Formula & System & Method & Eckart κ(T) for the highest transition state at T = 100 °C & Eckart κ(T) for the highest transition state at T = 200 °C & Eckart κ(T) for the highest transition state at T = 300 °C & Eckart κ(T) for the highest transition state at T = 400 °C \\
\hline
reaction of Ti(OH)3F with H2O to form Ti(OH)4 and HF in the gas phase & - & ωB97M-V//ωB97X-D3(BJ) & 1 & 1 & 1 & 1 \\
the gas-phase protolysis Si(OCH3)3(OH) + H2O → Si(OCH3)2(OH)2 + CH3OH & - & ωB97M-V//ωB97X-D3(BJ) & 1.6 & 1.3 & 1.2 & 1.1 \\
the gas-phase ligand exchange Sc(acac)3 + BH3 → ScH(acac)2 + BH2OC(CH3)(CHC(CH3)(O)) & acac: acetylacetonate & ωB97M-V//ωB97X-D3(BJ) & 1.2 & 1.1 & 1.1 & 1.1 \\
gas-phase abstraction MoH2(EtCp)2 + CH3 → MoH2(cyclo[C(CHCH3)CHCHCHCH])(EtCp) + CH4 & - & ωB97M-V//ωB97X-D3(BJ) & 9.3 & 3.7 & 2.4 & 1.9 \\
gas-phase abstraction Ru(cod)(CO)3 + Cl → Ru(cyclo[CH2CH2CHCHCH2CHCHCH])(CO)3 + HCl & cod: 1,5-cyclooctadiene & ωB97M-V//ωB97X-D3(BJ) & 1 & 1 & 1 & 1 \\
reaction of WF6 with HBr to form WBrF5 and HF in the gas phase & - & ωB97M-V//ωB97X-D3(BJ) & 1.3 & 1.2 & 1.1 & 1.1 \\
gas-phase reaction of Cp2WH2 with BCl3 to give Cp2W(H)Cl and BHCl2 & - & ωB97M-V//ωB97X-D3(BJ) & 1.1 & 1 & 1 & 1 \\
the gas-phase abstraction ScCl3 + GeH3 → ScCl2 + GeH3Cl & - & ωB97M-V//ωB97X-D3(BJ) & 1 & 1 & 1 & 1 \\
gas-phase protonolysis Si(CH3)3(N(CH3)2) + HBr → SiBr(CH3)3 + HN(CH3)2 & - & ωB97M-V//ωB97X-D3(BJ) & 1 & 1 & 1 & 1 \\
RhCl3 + (CH3)2NNH2 → Rh(CH3N(CH3)NH)Cl2 + HCl (protonolysis, gas phase) & - & ωB97M-V//ωB97X-D3(BJ) & 1 & 1 & 1 & 1 \\
the gas-phase protolysis SnCl2 + PH3 → Sn(PH2)Cl + HCl & - & ωB97M-V//ωB97X-D3(BJ) & 1 & 1 & 1 & 1 \\
gas-phase protolysis Pt(CH3)(cod)I + HI → Pt(cod)I2 + CH4 & cod: 1,5-cyclooctadiene & ωB97M-V//ωB97X-D3(BJ) & 2.2 & 1.6 & 1.4 & 1.3 \\